| compound | symmetry | case | measured | theory | remark | result |
|---|---|---|---|---|---|---|
| 1T-HfS2 | - | shear strain of +0.75% between the [1-100] and [0001] directions | - | PBE+D3(BJ) | - | energy relative to the unstrained cell 0.048 meV/atom; shear stress 0.099 GPa |
| tetragonal CuMnAs | P4/nmm | +1.5% biaxial strain in the (001) plane | - | DFT (PBE) | - | volume 14.8 Å³ per atom |
| La2WO6 | I-42m | +1% isotropic strain within the (001) plane | - | DFT (PBE) | - | energy relative to the unstrained cell 1.244 meV/atom; mean in-plane stress, positive in tension 1.182 GPa |
| CdMn3Te4 | P-3m1 | at 6 GPa | - | DFT (PBE) | - | density of states within about 0.2 eV of the Fermi level 0.413 states/eV per atom; spin polarisation near the Fermi level 16.03 %; largest spin moment on one atom 3.769 μB |
| Sc2GaAl2Sb5 | Cc | - | - | PET-OMat-S+D3(BJ) (machine-learned potential) | - | volume 31.1 Å³ per atom |
| GeBi4Te7 | P-3m1 | at a pressure of 3 GPa | - | rev-vdW-DF2 | - | volume 31.2 Å³ per atom |
| CsRbMgSe2 | P-4m2 | - | - | PET-OMat-S+D3(BJ) (machine-learned potential) | - | volume 34.6 Å³ per atom |
| Nb3VO8 | Cmmm | -1% uniaxial strain along [010] | - | SevenNet-0 (machine-learned potential) | not the ground state | energy relative to the unstrained cell 0.792 meV/atom; uniaxial stress, positive in tension -2.100 GPa |
| GeC | - | two-dimensional structure, +0.8% uniaxial strain along the shortest lattice vector | - | PBE+D3 | - | calculated band gap 2.01 eV |
| hexagonal BaI2 | - | - | - | DFT (PBE) | - | calculated band gap 3.08 eV |
| BiPFe2O6 | R3m | spins alternating (10-11) planes | - | DFT (PBEsol) | doubtful | energy relative to the ferromagnetic start -212.1 meV per Fe atom |
| PdCo | C2/m | - | PdCo (phase not stated): ordered moment = 2 μB (for Co, neutron diffraction) | DFT (PBE) | - | density of states within about 0.2 eV of the Fermi level 1.201 states/eV per atom; mean Fermi velocity 2.574 10⁵ m/s; spin polarisation near the Fermi level -78.63 %; largest spin moment on one atom 1.925 μB |
| TaSi2 | Fddd | - | - | DFT-LDA | - | density of states within about 0.2 eV of the Fermi level 0.299 states/eV per atom |
| VPt2S6 | C2/m | - | - | PBE+D3(BJ) | - | mean distance from the S site to its 3 nearest neighbours 2.388 Å |
| CoPtNi | Imm2 | +1% isotropic strain within the (001) plane | - | EAM (force field) | - | energy relative to the unstrained cell 1.995 meV/atom; mean in-plane stress, positive in tension 2.685 GPa |
| InGaSe2 | P-3m1 | -2.4% isotropic strain within the (0001) plane | - | DFT-LDA | - | calculated band gap 0.91 eV |